Computed values

orthorhombic GaSi (Pmma) by DFT (r2SCAN) => net magnetic moment 0.00 μB per atom
cubic MnFe3C (Pm-3m) by DFT (r2SCAN) => net magnetic moment 2.31 μB per atom
tetragonal Cr3W2O15(101) (I-4), spin-restricted by DFT (r2SCAN) (remark: may be polar) => surface energy 0.32 J/m²
hexagonal Hf2TaC3 (P6_3/mmc) by DFT (r2SCAN) => formation energy -0.93 eV per atom
orthorhombic LaYIn4 (Imm2) by DFT (r2SCAN) => formation energy -0.61 eV per atom
monoclinic KLaNiN2 (C2/m) by DFT (r2SCAN) (remark: the magnetic order is undecided) => net magnetic moment 0.06 μB per atom
YCoTiI7 (C2) by r2SCAN+U+rVV10 => largest atomic moment 2.56 μB, magnetisation 0.00 T, lead of parallel spins over the best other order -14 meV per magnetic atom
tetragonal AgAu2AsS4(103) (I-42m) by DFT (r2SCAN) (remark: perhaps lowered by a distortion) => surface energy 0.05 J/m²
rhombohedral ordered Hg0.5Cd0.5O (R-3m) by AFQMC on cohesion (against r2SCAN+rVV10) => correction by AFQMC to the cohesive energy -0.19 eV per atom
monoclinic Sc3N (C2/m) by DFT (r2SCAN) => volume 18.0 Å³ per atom
tetragonal K7Mg3Ru2Nb2O12F9 (P4/nmm) by DFT (r2SCAN) => net magnetic moment 0.00 μB per atom
orthorhombic Ti3Mo (Immm), double counting: fixed, bands: r2scan, kelvin: 600 by r2SCAN+DMFT at 600 K with a fixed double counting => magnetic ions' share of the states at the poorer edge of the gap by DMFT, taken as 0 if there is no gap or a wide band sets it 0.00 %
orthorhombic BiCuNi2O6 (Pnnm) by r2SCAN+U+rVV10 => calculated band gap 0.24 eV
tetragonal BeThN2 (I-42d) by hybrid DFT (HSE06) => calculated least direct gap 2.52 eV
LaMg2AsS5 (Cc) by r2SCAN+rVV10 => net magnetic moment 0.00 μB per atom
orthorhombic LuFe6Co4Si2 (Immm) by DFT (r2SCAN) => net magnetic moment 1.72 μB per atom